With DFT-r2SCAN, we obtain for the tetragonal BaNi2P4(321) surface (spin-paired calculation) an electron work function of 3.63 eV.

With DFT-r2SCAN, we obtain for the ordered Zr3Ge0.5Si0.5(100) surface (P-4) an electron work function of 3.49 eV.

With DFT-r2SCAN, we obtain for the PtZn3(0001) surface (P63/mmc) an electron work function of 4.65 eV.

Calculations on the Ti2TcPd5(111) surface (Pmmm) with DFT-r2SCAN yield an electron work function of 4.33 eV.

With DFT-PBEsol, we obtain for the ThCr2Si2-type LaIr2Si2(105) surface an electron work function of 3.60 eV.

Calculations on the Sc2ZrWRu4(01-18) surface (R-3m) with DFT-r2SCAN yield an electron work function of 4.22 eV.

Calculations on the CsZr14Ga4Si8Bi2(001) surface (Immm) with DFT-r2SCAN yield an electron work function of 1.85 eV.

With DFT-r2SCAN, we obtain for the (1-22) surface of MnFe4Ga (P-1) an electron work function of 4.62 eV.

With DFT-r2SCAN, we obtain for the (411) surface of Pt5Ga3 (Pmma) an electron work function of 5.07 eV.

With r2SCAN+rVV10, we obtain for the Ni2Mn2Th5N9(114) surface (I4/mmm) an electron work function of 2.74 eV.

Calculations on the Ta3Ru4Cu2(001) surface (I4/mmm) with DFT-r2SCAN yield an electron work function of 4.51 eV.

With r2SCAN+rVV10, we obtain for the NiPdSb2(02-21) surface (P-3m1) (spin-paired calculation) an electron work function of 4.77 eV.

Calculations on the TiPd4In3(001) surface (Pmmn) with DFT-r2SCAN yield an electron work function of 4.61 eV.

Calculations on the Ti2CO(10-14) surface (R-3m) with DFT-r2SCAN yield an electron work function of 2.71 eV.

With DFT-r2SCAN, we obtain for the Nb3W2Si3C(11-22) surface (P63/mcm) an electron work function of 4.39 eV.

With DFT-r2SCAN, we obtain for the (110) surface of TiTc2Al (Fm-3m) an electron work function of 4.23 eV.

Calculations on the NiZn3(110) surface (Pm-3m) (spin-paired calculation) with DFT-r2SCAN yield an electron work function of 4.53 eV.

With DFT-r2SCAN, we obtain for the Sr3Ca3RhPd2(100) surface (Pnma) an electron work function of 2.53 eV.

Calculations on the KMoO3(110) surface (Pm-3m) with r2SCAN+rVV10 yield an electron work function of 4.37 eV.

With DFT-r2SCAN, we obtain for the MgPtSi(210) surface (Pnma) an electron work function of 4.33 eV.

Calculations on the CsRbPdGe2(010) surface (P-1) with r2SCAN+rVV10 yield an electron work function of 1.59 eV.

With DFT (LDA), we obtain for the (112) surface of TiAl2Ge (I4/mmm) an electron work function of 4.45 eV.

With DFT-r2SCAN, we obtain for the β-PdZn(110) surface (P4/mmm) an electron work function of 4.40 eV.

With DFT-r2SCAN, we obtain for the (01-15) surface of Hf8CN4 (R-3m) an electron work function of 3.44 eV.